monoclinic Br4KOOs in C2/m, -1.6% [001] uniaxial strain | r2SCAN+D3(BJ) | mean density of states in a window of roughly ±0.2 eV centred on EF 0.855 states/eV per atom | total energy per atom referenced to zero strain 0.780 meV per atom | longitudinal stress in uniaxial tension (+) or compression (−) -0.536 GPa
LaZn5 in F-43m | AM05 | mean density of states in a window of roughly ±0.2 eV centred on EF 0.410 states/eV per atom
L12 Ni3Si, biaxially strained by +2% in the (110) plane | MS2 | mean density of states in a window of roughly ±0.2 eV centred on EF 0.573 states/eV per atom | average Fermi velocity 1.659 10⁵ m/s | total energy per atom referenced to zero strain 11.98 meV per atom | half-trace of the in-plane stress tensor (compression negative) 8.989 GPa
cubic F6MoTl in Fm-3m | r2SCAN-L | mean density of states in a window of roughly ±0.2 eV centred on EF 1.040 states/eV per atom | spin polarization near the Fermi level 100 % | maximum local spin moment 0.873 μB
La2Ir4GeSi3 in P-4m2, -1.2% biaxial strain in the (001) plane | LAK (remark: doubtful) | mean density of states in a window of roughly ±0.2 eV centred on EF 0.523 states/eV per atom
tetragonal Al5Co2Ta in I4/mmm | LDA | mean density of states in a window of roughly ±0.2 eV centred on EF 0.205 states/eV per atom
epsilon-Co3N, biaxially strained by -1.5% in the (11-20) plane | PBEsol | mean density of states in a window of roughly ±0.2 eV centred on EF 1.200 states/eV per atom | spin polarization near the Fermi level -40.27 % | maximum local spin moment 0.817 μB | total energy per atom referenced to zero strain 5.110 meV per atom | half-trace of the in-plane stress tensor (compression negative) -6.062 GPa
tetragonal Al6MgSc in P4/mmm, biaxially strained by +0.5% in the (001) plane | revTPSS | mean density of states in a window of roughly ±0.2 eV centred on EF 0.414 states/eV per atom | total energy per atom referenced to zero strain 0.443 meV per atom | half-trace of the in-plane stress tensor (compression negative) 0.858 GPa
cubic Cd5Sr in F-43m | HSE06 | mean density of states in a window of roughly ±0.2 eV centred on EF 0.421 states/eV per atom | C11 29.37 GPa | C12 39.00 GPa | C44 8.79 GPa
monoclinic As2W in C2/m | vdW-DF | mean density of states in a window of roughly ±0.2 eV centred on EF 0.397 states/eV per atom
tetragonal Hf3Te2 in I4/mmm, +1.5% [100] uniaxial strain | vdW-DF2 | mean density of states in a window of roughly ±0.2 eV centred on EF 0.647 states/eV per atom | total energy per atom referenced to zero strain 1.586 meV per atom | longitudinal stress in uniaxial tension (+) or compression (−) 1.218 GPa
monoclinic CuGd2Zn2 in C2/m | r²SCAN (remark: doubtful: it relaxed to a cell whose proportions differ from the given one's by over 8%) | mean density of states in a window of roughly ±0.2 eV centred on EF 0.809 states/eV per atom | spin polarization near the Fermi level 14.22 % | VRH shear modulus G 21.84 GPa | Young's modulus E in the Hill approximation 59.07 GPa | maximum local spin moment 7.506 μB | Poisson's ratio (Voigt–Reuss–Hill average) 0.352
Ta8Hg in I4/mmm | PBEsol | mean density of states in a window of roughly ±0.2 eV centred on EF 0.822 states/eV per atom
rhombohedral Al3C4Mo in R-3m | r²SCAN | mean density of states in a window of roughly ±0.2 eV centred on EF 0.378 states/eV per atom | VRH shear modulus G 107.6 GPa | Young's modulus E in the Hill approximation 279.3 GPa | C11 377.8 GPa | C12 178.1 GPa | C13 128.9 GPa
cubic Ac2FeNaS6 in Fm-3m | BEEF-vdW | mean density of states in a window of roughly ±0.2 eV centred on EF 0.662 states/eV per atom | spin polarization near the Fermi level -60.76 % | maximum local spin moment 2.124 μB
tetragonal Ag7Cu in I4/mmm | vdW-DF3-opt2 (remark: doubtful) | mean density of states in a window of roughly ±0.2 eV centred on EF 0.247 states/eV per atom